Calculated properties

Within r2SCAN, a neutral Vac_Bi center in Bi2CuTi4 (C2/c, no. 15) (28-atom host supercell) is found to have a density of states N(E) averaged over approximately E_F ± 0.4 eV of 1.252 states/eV per atom.
CsNaTe (P4/nmm, no. 129) was studied in PET-OMat-S (machine-learned potential), where its volume per atom equals 42 A^3/atom.
Within r2SCAN, a (010) slab of NaNiO2 (P21/c, no. 14) (4.5 Å thick film) is found to have a largest on-site spin moment of 1.162 μB.
Within PBEsol, Fe4TaV (F-43m, no. 216) (remark: doubtful) is found to have a density of states N(E) averaged over approximately E_F ± 0.4 eV of 1.380 states/eV per atom, a near-E_F spin polarization of -3.55 % and a largest on-site spin moment of 1.006 μB.
A neutral H_i center in AsIn6N5 (Cm, no. 8) (relative to the pure elements, supercell of 36 atoms) was studied in optB88-vdW (remark: doubtful: it includes the strain energy of another functional's geometry), where its defect formation energy equals 0.5 eV.
A Ge_As center in AsTi3 (I-4, no. 82) (dopant: Ge, 25%) was studied in r2SCAN, where its density of states N(E) averaged over approximately E_F ± 0.4 eV equals 0.830 states/eV per atom.
Within r2SCAN, AgCd2Cu3S4Si2Te4 (C2, no. 5) is found to have an electron band mass of 0.18 m_e.
Within r2SCAN, Co5IrRu4 (P3m1, no. 156) (remark: doubtful: it includes the strain energy of another functional's geometry) is found to have a formation energy from the elements of 0.1 eV/atom.
Within HSE06, the (100) surface of VPt7 (I4/mmm) (9.7 Å film) is found to have a calculated band gap of 0.0 eV.
Within PBEsol, a (010) slab of SiY3 (Pnma, no. 62) (4.5 Å thick film) is found to have a work function φ of 2.9 eV.
Within r2SCAN+D3(BJ), a neutral Vac_Sb center (site 1 of 2) in Sb3Se4 (R-3m, no. 166) (49-atom supercell, Se-rich conditions) is found to have a defect formation energy of -1.8 eV.
Within HSE06, the (11-20) surface of TiSiC2 (P3m1) (8.1 Å film) is found to have a calculated band gap of 1.8 eV.